Calculated properties

compound; system; theory; remark; IR band intensity per simulation cell (electric field along the surface normal) [km/mol]
otherwise hydrogen-covered silicon (110) face; band of the Si-H stretch of SiH bonded to three Si (2 modes per cell) at the reacting site before the step SiH2Cl2(g) → SiH2Cl* + Cl* (at two bonded surface atoms (bare Ge and bare Ge)), 1.3 nm² cell; r2SCAN+rVV10; "not checked against measurements; this method's intensities are noisy on Si and Ge, and weak ones by twofold or more"; 24